Computed values

According to PBEsol, the (010) face of Ba2SrTaO6 (barium strontium tantalum oxide) (C2/m) (6.0 Å thin film) has a surface energy of 0.80 J/m².
At the HSE06 level, the (101) face of VPt intermetallic (P4/mmm) (11.0 Å thin film) (remark: doubtful: it includes the strain energy of another functional's geometry) shows a surface energy of 2.61 J/m².
According to MACE-MPA-0 (machine-learned potential), the (100) surface of AlZrTaO6 (P42nm) (9.3 Å film) has a surface energy of 0.98 J/m².
According to r2SCAN, the (100) surface of La5Se4S (I4/mmm) (8.5 Å film) has a surface energy of 0.98 J/m².
According to HSE06, the (110) surface of WCu4Al3 (P4/mmm) (5.8 Å film) (remark: doubtful: it includes the strain energy of another functional's geometry) has a surface energy of 1.41 J/m².
At the LDA level, the (101) face of θ-Al2Cu (I4/mcm) (7.5 Å thin film) (remark: doubtful: it includes the strain energy of another functional's geometry) shows a surface energy of 1.34 J/m².
According to HSE06, the (110) face of CaAgGa4 intermetallic (C2/m) (5.1 Å thin film) (remark: doubtful: it includes the strain energy of another functional's geometry) has a surface energy of 0.65 J/m².
At the PET-MAD-S 1.6 (machine-learned potential) level, the (110) face of MgLaAgIn intermetallic (F-43m) (7.7 Å thin film) shows a surface energy of 0.79 J/m².
At the HSE06 level, the (10-10) surface of Ru2RhAl3 (P-3m1) (10.9 Å film) (remark: doubtful: it includes the strain energy of another functional's geometry) shows a surface energy of 2.91 J/m².
At the r2SCAN level, the (100) surface of CaMn2NP (Cmcm) (5.3 Å film) shows a surface energy of 1.42 J/m².
At the LDA level, the (010) face of InGa4As4Sb (Cm) (6.2 Å thin film) (remark: doubtful: it includes the strain energy of another functional's geometry) shows a surface energy of 0.77 J/m².
At the HSE06 level, the (11-20) surface of Rb2NaRhCl6 (P-3m1) (10.4 Å film) shows a surface energy of 0.15 J/m².